Calculated properties

Compound & Space group & System & Method & Remark & Result \\
\hline
isolated Ag(ads) at step B (triangular microfacet) of Hf(0001) & - & - & transition-state theory on PBEsol & the same calculation in r2SCAN+rVV10 missed its lab check on barriers & on-terrace surface-diffusion hopping rate per path at 25 °C 2.4e+10 s⁻¹; on-terrace surface-diffusion hopping rate per path at 100 °C 5.5e+10 s⁻¹ \\
Al₃Sc intermetallic & Pm-3m, No. 221 & L1_2 structure, at 8 GPa hydrostatic pressure, shear on (111) along [11-2], other stresses relaxed, stress and strain measured from the pressurized state & DFT-r2SCAN & - & true shear stress at a shear strain of 19.5% 9.07 GPa; true shear stress at a shear strain of 21% 9.02 GPa; true shear stress at a shear strain of 21.9% 8.83 GPa; true shear stress at a shear strain of 22.8% 8.52 GPa; true shear stress at a shear strain of 24.5% 7.59 GPa \\
low-density a-InGaZnO₄ (ρ = 5.24 g/cm³) & - & O atom (bonded to 2 Ga and 1 Zn; 3.24 Å from the defect) at an O vacancy (charge +2; the missing O was bonded to 1 In, 1 Ga and 1 Zn; nearest metals Ga at 2.4 Å, In at 2.5 Å, Zn at 2.6 Å, Ga at 2.8 Å and Zn at 3.3 Å) & DFT-r2SCAN & not checked against measurements; a learned potential made the glass; without the cell's charged background, about 0.2 eV higher per unit of positive charge; with the core hole its sign may differ & O 1s binding energy shift without final-state effects, relative to the O average in the defect-free film 0.78 eV; initial-state chemical shift of the O 1s XPS binding energy from the same atom's defect-free value 0.12 eV \\
palladium silicide PdSi & Pnma, No. 62 & isolated [001] wire in vacuum, 0.93 nm in diameter,, 28 atoms per unit cell, composition Pd₁₄Si₁₄, T = 300 K, transport along the wire axis & PBEsol + non-self-consistent spin-orbit coupling on rescaled r2SCAN geometries & not checked against measurements; partly reconstructed from the ideal cut & ballistic Landauer conductance at μ − E_F = -0.2 eV 1.99 G₀; ballistic Landauer conductance at μ − E_F = -0.1 eV 1.96 G₀; ballistic Landauer conductance at μ − E_F = +0.1 eV 1.98 G₀; ballistic Landauer conductance at μ − E_F = +0.2 eV 2.62 G₀ \\
a-InGaZnO (In:Ga:Zn = 1:1:4) & - & O atom (bonded to 2 In and 2 Zn; 3.44 Å from the defect) at an O vacancy (charge +2; the missing O was bonded to 1 In and 3 Zn; nearest metals Zn at 1.8 Å, Zn at 2.0 Å, Zn at 2.2 Å, In at 2.4 Å and Ga at 3.5 Å) & LAK on r2SCAN geometries & such values missed their lab check; a learned potential made the glass & oxygen-17 quadrupolar coupling C_Q -1.75 MHz \\
α-AlF3(01-12) with one added AlF3 unit & - & reaction Al* + 3 F* + 3 CH3COOH(g) → Al(CH3COO)3(g) + 3 HF(g) at the added Al atom (originally bonded to 5 F), 1.92 nm² cell & rev-vdW-DF2//r2SCAN+rVV10 & r2SCAN+rVV10 missed its lab check on which materials etch & overall ΔE per removed atom 2.62 eV \\
Ni₂Al₃ intermetallic & P-3m1, No. 164 & F interstitial defect, in equilibrium with HF and H₂ at 1 bar each, compound phases excluded & RPBE on rescaled r2SCAN geometries & not checked against measurements & log₁₀ c_eq (dissolved F atoms per host atom, T = 100 °C) -11.1; log₁₀ c_eq (dissolved F atoms per host atom, T = 400 °C) -8.0; log₁₀ c_eq (dissolved F atoms per host atom, T = 800 °C) -6.5 \\
a-HfO₂ with F coverage of 6.7 nm⁻² & - & surface Hf atom (bonded to 5 F and 2 O; 1.7 Å below the adsorbate-free surface's top heavy atom) beside reacted XeF2 (split into Xe (with no bond to the surface) and 2 × F (on Hf)), 0.84 nm⁻² coverage & HSE06 ΔSCF on r2SCAN+rVV10 geometries & its lab check passed, but had no case like this; one small patch, and a learned potential made the glass; the surface is metastable, as it has a lower form; other products may be lower; less sure for a transition metal in a compound & Hf 4f7/2 core-level shift with respect to the substrate line 2.24 eV \\
InAlP2 (P-4m2) with Cd on 3.12% of the Al sites (3.4×10²⁰ cm⁻³) & - & ordered alloy, periodic array of neutral dopants, at the undoped r2SCAN lattice, no spin-orbit coupling & TASK on r2SCAN geometries & not checked against measurements & scattering potential of the dopant for valence band holes (product of cell volume and r.m.s. matrix element, wave vector change 0.48 Å⁻¹, 0.17 eV from the band edge) 180 eV Å³ \\
acid-hydrolytic rupture of the Si–N linkage of Si(NH₂)₂(OH)-NHSiH₃ (a molecular model of silicon nitride) by H₃O⁺ in aqueous media & - & extra explicit waters: 6, etchant: 1 M, mechanism: associative & r2SCAN-D4/SMD//B3LYP-D4 & this method missed its lab check & G(INT4, adduct) − G(separated reactants) at 25 °C -36.9 kJ mol⁻¹; ΔG (separated reactants → TS5, H transfer, T = 25 °C) -24.1 kJ mol⁻¹; free-energy difference at 25 °C (fifth intermediate, an adduct, minus separated reactants) -32.8 kJ mol⁻¹; free energy of the sixth transition state (Si-N bond breaking) relative to the isolated reactants at 25 °C -17.5 kJ mol⁻¹; free energy of the product complex with respect to the isolated reactants at 25 °C -111.9 kJ mol⁻¹ \\
reaction (EtCp)* → cyclo[C(CHCH3)CHCHCHCH]* + H* on Co/Si-terminated CoSi2(110) & - & - & harmonic transition-state theory on r2SCAN+rVV10//rev-vdW-DF2 & the same calculation in rev-vdW-DF2 missed its lab check on barriers & log10 of the rate constant of the forward reaction in s⁻¹ at 200 °C 11.6; log10 of the rate constant of the forward reaction in s⁻¹ at 300 °C 11.5; log10 of the rate constant of the forward reaction in s⁻¹ at 400 °C 11.5; log₁₀(k_−1/s⁻¹), reverse step, per site with θ = 1 for each reacting adsorbate, T = 300 °C 9.1 \\
tantalum nitride TaN & P-6m2, No. 187 & Ge diffusing by the vacancy mechanism, substitutional on the N site, paired with V_N & PBEsol on r2SCAN geometries & the same calculation in r2SCAN missed its lab check; may not be converged with the cell's size & extrinsic diffusion activation energy (fixed vacancy concentration) 3.78 eV \\
gas-phase dissociation Cu(nacnac)(PF3) → Cu(nacnac) + PF3 & - & nacnac: N,N'-dimethyl-2,4-pentanediiminato & B2GP-PLYP-D3(BJ)//ωB97X-D3(BJ) & not checked against measurements & bond dissociation energy (BDE) at 0 K 1.44 eV \\
hydroxylated wurtzite ZnO(0001), with 5.6 bridging OH per nm² & - & surface O atom (bonded to H and 2 Zn; donating an H bond to O; 0.2 Å above the adsorbate-free surface's top heavy atom) beside the adsorbed product of the step OH* + HCOOH → O2CH* + H2O, coverage 0.92 per nm² & PBEsol ΔSCF on r2SCAN+rVV10 geometries & the slab has an unscreened polarization field; the slab's own field lowers the top's lines by roughly 0.2 eV against the substrate's; the product may have lower forms & binding energy E_b of the oxygen 1s level with respect to the vacuum level of the surface without adsorbates (calibrated to one measured line) 534.01 eV; O 1s core-level shift with respect to the substrate line 0.48 eV \\
bare a-Al₂O₃ & - & surface Al atom (bonded to 5 O, and to O of the adsorbate; 0.9 Å below the adsorbate-free surface's top heavy atom) beside intact adsorbed acetylacetone (enol), 0.90 nm⁻² coverage & r2SCAN+rVV10 & one small patch, and a learned potential made the glass; at best metastable, as a reacted form is lower & d_min(Al–O) 1.80 Å; maximum bond distance r_max(Al–O) 2.00 Å; substrate–adsorbate bond distance d(Al–O) 2.01 Å \\
gallium arsenide GaAs & F-43m, No. 216 & O_As at the As core of the Lomer edge dislocation, Burgers vector 1/2⟨110⟩, line along ⟨110⟩, glide plane (001), core structure: 5/7 ring, one defect per 16.0 Å of line & DFT-r2SCAN & the crystal between the cell's cores is strongly sheared & d_NN(O) at the dislocation core, q = +1 2.02 Å; Loewdin partial charge of the oxygen atom at the dislocation core, for overall defect charge +1 -0.64 e; distance of the lowest-energy site from the dislocation core centre, charge state +1 4.2 Å; ΔV/V (Voronoi) of its most favorable site in the clean core (q = +1) -10.4 % \\
aqueous oxidation of the Si-H bond of SiF3-H by peracetic acid with HF & - & +3 explicit H2O, [preassociated etchant] = 1 M, stepwise oxidation & LC-ωPBE-D3(BJ)/SMD//B3LYP-D4 & this method missed its lab check & reactant-complex free energy at 25 °C, referenced to the free reactants 19.6 kJ mol⁻¹; Gibbs free energy of the first transition state (Si-O bond formation and 3 H transfers) relative to the separated reactants at 25 °C 26.8 kJ mol⁻¹; ΔG of the first intermediate (adduct) vs. separated reactants at 25 °C 25.6 kJ mol⁻¹; Gibbs energy change from the separated reactants to transition state 2 (formation of the Si–F bond accompanied by hydrogen transfer) at 25 °C 45.7 kJ mol⁻¹; relative Gibbs energy of the adduct INT2 (25 °C, separated reactants as zero) 38.4 kJ mol⁻¹; Gibbs energy of the third transition state relative to the separated reactants (H-O forms, Si-H breaks and O-O breaks, 25 °C) 88.6 kJ/mol \\
a free-standing (100) film of 4 cation layers cut from polar orthorhombic (Pca21) Hf0.5Zr0.5O2 & - & polar axis c, Hf and Zr in alternate planes, in-plane lattice relaxed, with areas as cut, bare, faces named by its polarization as cut & r2SCAN+rVV10 & not checked against measurements; the film left that phase as it relaxed, and what it became depends on the search; rough & E(triplet) − E(singlet) 5.4 eV \\
Ga vacancy near the Al₂O₃/As-terminated In₀.₅Ga₀.₅As(001) interface & - & In₀.₅Ga₀.₅As side of interface 2, 5.4 Å in, lower (001) face of In₀.₅Ga₀.₅As with As termination against Al₂O₃, 4 As first neighbours & DFT-HSE06 & one site in one model; a metastable level; the defect moves or rebonds away from this site; includes a wider rearrangement of the stack; this method missed its lab check & 0/-1 CTL relative to the In₀.₅Ga₀.₅As VBM 0.27 eV; trap depth below the In₀.₅Ga₀.₅As conduction band edge, 0/-1 transition 0.25 eV; Fermi level above the amorphous Al₂O₃ VBM at which charge states 0 and -1 have equal formation energy 3.85 eV; thermodynamic transition level (0/-1), energy below the conduction band minimum of amorphous Al₂O₃ 1.58 eV \\
a-Al₂SiO₅ & - & reaction Si-O + H2 → Si-H + H-O of one molecule with one Si-O bond, clean amorphous host at a representative Si–O bond (1.62 Å), attacked Si environment 5 O, leaving O environment 1 Si + 2 Al at 93° and 132° to the bond & r2SCAN+rVV10 & a learned potential made the glass & Bader charge on the attacked Si atom 3.24 e; Bader charge on the leaving O atom -1.65 e \\
magnesium oxide MgO & Fm-3m, No. 225 & F–H defect pair (F_O–Hᵢ), charge +1, spin 1/2, about C3v symmetry, nucleus: Mg with 6 O at 2.08 to 2.12 Å, 3.59 Å from the atom with the most spin, mean of 6 alike & DFT-HSE06 & this charge is never the stable one & C_Q(²⁵Mg) 0.66 MHz; Voronoi atomic spin population ρ 0.003 electrons \\
α-cristobalite SiO2(101) with 4.9 single silanols per nm² & - & band of the O-H stretch of hydrogen-bonded OH bonded to Hf and Si (one mode per cell) at the reacting site before the step O-HfCl3* + HCOOH → O-HfCl2(O2CH)* + HCl (earlier: HfCl4 binds at O-H and loses Cl as HCl), 1.6 nm² cell & rev-vdW-DF2 & not checked against measurements & infrared intensity I_⊥ (per cell, field perpendicular to the surface plane) 0.4 km/mol \\
the gas-phase ligand exchange Ru(Me-amd)2(CO)2 + SiH(CH3)3 → RuH(Me-amd)(CO)2 + Si(CH3)3(N(C(CH3)(NCH3))(CH3)) & - & Me-amd: N,N'-dimethylacetamidinate & transition-state theory with Eckart tunneling on ωB97M-V//ωB97X-D3(BJ) & not checked against measurements; part of the path wasn't followed, so the barrier may be higher & log10 of the high-pressure-limit rate constant (cm³ molecule⁻¹ s⁻¹) at 100 °C -29.4; log10 of the high-pressure-limit rate constant (cm³ molecule⁻¹ s⁻¹) at 200 °C -26.8; log10 of the high-pressure-limit rate constant (cm³ molecule⁻¹ s⁻¹) at 300 °C -25.1; log10 of the high-pressure-limit rate constant (cm³ molecule⁻¹ s⁻¹) at 400 °C -23.8 \\
Ru(0001)/double-layer graphene coincidence interface containing Al & - & 0.82 nm² per solute atom, 13:16 coincidence of surface unit cells, 13.9° in-plane rotation, strain in graphene of -1% and -1% & rev-vdW-DF2 & the same calculation in r2SCAN missed its lab check; an idealized interface, with no sites tried inside the graphene & per-solute change in Griffith work of fracture with the solute retained on the graphene surface (Rice-Wang theory, negative if embrittling) 3.78 eV \\
the reaction HfI4* + Si* → HfI3* + SiI* on Si-terminated HfSi(210) (axes b < c < a) & - & - & r2SCAN+rVV10//rev-vdW-DF2 & the same calculation in rev-vdW-DF2 missed its lab check & E_a relative to separately adsorbed reactants 0.64 eV \\
MoO₂Cl₂(ads) on Mo₃Si(110) with Si termination and a precoverage of 8.9 Si/nm² & - & simulation cell of 1.35 nm² in the surface plane & r2SCAN+rVV10//rev-vdW-DF2 & the same calculation in rev-vdW-DF2 missed its lab check on clean surfaces; an adsorbed state may be short-lived & adsorption energy, with more negative values meaning stronger binding -2.99 eV \\
ScAl intermetallic & Pm-3m, No. 221 & Co solute, rich limits from the elemental reference phases or the onset of spontaneous vacancy formation, neglecting secondary compound phases & DFT-r2SCAN & this method missed its lab check; may not be converged with the cell's size; this route is in doubt & activation energy for Sc-vacancy-mediated diffusion at equilibrium under Sc-rich conditions, referenced to the most stable site 4.49 eV; activation energy for Sc-vacancy-mediated diffusion at equilibrium under Al-rich conditions, referenced to the most stable site 1.58 eV \\
Hf₀.₅Zr₀.₅O₂ (Pca2₁) & - & on a (101) polar-phase template at -1% epitaxial strain, in its own energetically favored orientation, one Hf₁₆Zr₁₆O₆₄ quasirandom configuration & HSE06 on r2SCAN+rVV10 geometries & not checked against measurements & highest occupied level relative to that of the polar Pca2_1 film, aligned at the anions 0.00 eV; E_CBM − E_CBM(polar Pca21 film), aligned at the anions 0.00 eV \\
transition state of the gas-phase ligand exchange SiH(CH3)3 + SiH3N(CH3)2 → SiH(CH3)2(N(CH3)2) + SiH3CH3 & - & singlet PES & ωB97X-D3(BJ) & - & length of the Si-C bond being cleaved 2.31 Å; Mayer bond order of the breaking Si–C bond 0.47; length of the Si-N bond being cleaved 1.85 Å; Mayer bond order of the breaking Si–N bond 0.73; length of the developing silicon–nitrogen bond 1.89 Å; MBO(Si···N) for the bond being formed 0.70 \\
Si₂CN₄ & Aea2, No. 41 & Rh at the C position & DFT-HSE06 & the carriers may be the host's own; a charge may not be stable & lowest charge state that is stable -3 e \\
rutile TiO₂ & P4₂/mnm, No. 136 & Pd at the Ti position, spin magnetic moments of 1 and 2 μB in charge states -1 and -2, respectively & DD-r2SCAN & depends on the cell's size; from an extrapolated curve; such barriers missed their lab check, and real ones can be far lower & classical activation energy for electron capture at charge -1, from the CC diagram 0.02 eV \\
second intermediate in the aqueous oxidation of the Si-Si bond of SiF3-SiH2SiH3 (a cluster model of silicon) by H2O2 & - & 3 further explicit waters, etchant at 1 mol/L, multistep oxidation; at this point: adduct & B3LYP-D4/C-PCM & - & Si–Si(leaving group) distance 2.359 Å; silicon–oxygen distance in the new bond 1.801 Å; angle between the newly formed bond and the leaving-group bond 87 deg \\